Simulation summary

We ran PBEsol+DMFT on intermetallic Fe<sub>7</sub>Sn [I4/mmm, tetragonal] and found that its largest lasting moment of a d shell in the paramagnet is 2.347 μB and its largest instantaneous moment of a d shell is 2.610 μB.
When Hf2VTe6 [C2/m] is calculated with PBEsol+DMFT, the largest lasting moment of a d shell in the paramagnet is 1.858 μB, the largest instantaneous moment of a d shell is 2.433 μB and the mass enhancement of the quasiparticles is 2.670.
When intermetallic Co<sub>2</sub>NiPd [P4/nmm, tetragonal] is calculated with PBEsol+DMFT, the largest lasting moment of a d shell in the paramagnet is 1.522 μB, the largest instantaneous moment of a d shell is 1.843 μB and the mass enhancement of the quasiparticles is 3.611.
When intermetallic TiRhCoCu [F-43m, cubic] is calculated with PBEsol+DMFT, the largest lasting moment of a d shell in the paramagnet is 0.431 μB, the largest instantaneous moment of a d shell is 1.570 μB and the mass enhancement of the quasiparticles is 1.441.
We ran PBEsol+DMFT on C<sub>10</sub>H<sub>12</sub>Br<sub>2</sub>CuN<sub>4</sub>O<sub>2</sub> [P-1, triclinic] (at p = 4 GPa) and found that its largest lasting moment of a d shell in the paramagnet is 0.088 μB, its largest instantaneous moment of a d shell is 0.410 μB and its mass enhancement of the quasiparticles is 1.049.
When intermetallic MnFe<sub>3</sub>Co<sub>2</sub>Ni<sub>2</sub> [Amm2, orthorhombic] (at p = 5 GPa) is calculated with PBEsol+DMFT, the largest lasting moment of a d shell in the paramagnet is 1.637 μB, the largest instantaneous moment of a d shell is 2.499 μB and the mass enhancement of the quasiparticles is 3.039.
When alpha-Ti [P6<sub>3</sub>/mmc, hexagonal] is calculated with PBEsol+DMFT, the largest lasting moment of a d shell in the paramagnet is 0.142 μB, the largest instantaneous moment of a d shell is 1.680 μB and the mass enhancement of the quasiparticles is 1.214.
We ran PBEsol+DMFT on the chromium palladium phosphide CrPd<sub>5</sub>P [P4/mmm, tetragonal] and found that its largest lasting moment of a d shell in the paramagnet is 4.214 μB and its largest instantaneous moment of a d shell is 4.323 μB.
When intermetallic Fe<sub>3</sub>Sn<sub>2</sub> [R-3m, rhombohedral] is calculated with PBEsol+DMFT, the largest lasting moment of a d shell in the paramagnet is 1.503 μB, the largest instantaneous moment of a d shell is 2.174 μB and the mass enhancement of the quasiparticles is 3.668.
When the zirconium nickel gallium nitride Zr<sub>4</sub>NiGaN<sub>2</sub> [P-6m2, hexagonal] ((0001)-plane biaxial strain: -1.5%) is calculated with PBEsol+DMFT, the largest lasting moment of a d shell in the paramagnet is 0.085 μB, the largest instantaneous moment of a d shell is 1.034 μB and the mass enhancement of the quasiparticles is 1.064.
We ran PBEsol+DMFT on intermetallic CrRuIrGa [R3m, rhombohedral] (uniaxial strain ∥ [1-100]: +2%) and found that its largest lasting moment of a d shell in the paramagnet is 2.495 μB and its largest instantaneous moment of a d shell is 2.910 μB.
We ran PBEsol+DMFT on intermetallic Rh<sub>3</sub>NiAl<sub>6</sub> [Amm2, orthorhombic] and found that its largest lasting moment of a d shell in the paramagnet is 0.068 μB, its largest instantaneous moment of a d shell is 1.120 μB and its mass enhancement of the quasiparticles is 1.098.
We ran PBEsol+DMFT on intermetallic MnFe<sub>5</sub>Al<sub>4</sub> [P4/mmm, tetragonal] and found that its largest lasting moment of a d shell in the paramagnet is 1.849 μB and its largest instantaneous moment of a d shell is 2.568 μB.
When Ni [Fm-3m] is calculated with PBEsol+DMFT, the largest lasting moment of a d shell in the paramagnet is 0.314 μB, the largest instantaneous moment of a d shell is 1.039 μB and the mass enhancement of the quasiparticles is 2.230.
When LiCo<sub>2</sub>SbSe<sub>4</sub> [I-42m, tetragonal] ((001) biaxial strain, ε<sub>∥</sub> = -1.5%, ε<sub>⊥</sub> = 0) is calculated with PBEsol+DMFT, the largest lasting moment of a d shell in the paramagnet is 1.140 μB, the largest instantaneous moment of a d shell is 1.734 μB and the mass enhancement of the quasiparticles is 2.735.
When intermetallic Zr<sub>3</sub>Co<sub>2</sub>Ga<sub>3</sub> [P-62m, hexagonal] is calculated with PBEsol+DMFT, the largest lasting moment of a d shell in the paramagnet is 0.125 μB, the largest instantaneous moment of a d shell is 1.430 μB and the mass enhancement of the quasiparticles is 1.146.
When intermetallic NbRuCo [P6<sub>3</sub>/mmc, hexagonal] is calculated with PBEsol+DMFT, the largest lasting moment of a d shell in the paramagnet is 0.153 μB, the largest instantaneous moment of a d shell is 1.723 μB and the mass enhancement of the quasiparticles is 1.246.
When intermetallic MnZn<sub>3</sub>Pt<sub>12</sub> [Im-3m, cubic] is calculated with PBEsol+DMFT, the largest lasting moment of a d shell in the paramagnet is 3.912 μB and the largest instantaneous moment of a d shell is 4.025 μB.
We ran PBEsol+DMFT on intermetallic NbPt<sub>6</sub>Zn [P4/mmm, tetragonal] and found that its largest lasting moment of a d shell in the paramagnet is 0.046 μB, its largest instantaneous moment of a d shell is 1.698 μB and its mass enhancement of the quasiparticles is 1.008.
We ran PBEsol+DMFT on intermetallic Zr<sub>4</sub>Ir<sub>2</sub>Co [R-3m, rhombohedral] and found that its largest lasting moment of a d shell in the paramagnet is 0.766 μB, its largest instantaneous moment of a d shell is 1.582 μB and its mass enhancement of the quasiparticles is 1.614.
When intermetallic Co<sub>2</sub>NiCu<sub>2</sub> [C2/m, monoclinic] (uniaxial strain ∥ [010]: -2%) is calculated with PBEsol+DMFT, the largest lasting moment of a d shell in the paramagnet is 0.979 μB, the largest instantaneous moment of a d shell is 1.634 μB and the mass enhancement of the quasiparticles is 2.556.
We ran PBEsol+DMFT on intermetallic Y<sub>2</sub>MnRu<sub>2</sub> [Immm, orthorhombic] and found that its largest lasting moment of a d shell in the paramagnet is 3.545 μB and its largest instantaneous moment of a d shell is 3.715 μB.
We ran PBEsol+DMFT on the cobalt nickel nitride Co<sub>4</sub>Ni<sub>4</sub>N [I4/mmm, tetragonal] (uniaxial strain ∥ [001]: +3.6%) and found that its largest lasting moment of a d shell in the paramagnet is 0.763 μB, its largest instantaneous moment of a d shell is 1.602 μB and its mass enhancement of the quasiparticles is 2.452.
We ran PBEsol+DMFT on CaTiSeO<sub>6</sub> [P312, trigonal] (at the lattice parameters of CaGeSeO<sub>6</sub>) and found that its largest lasting moment of a d shell in the paramagnet is 0.000 μB and its largest instantaneous moment of a d shell is 1.151 μB.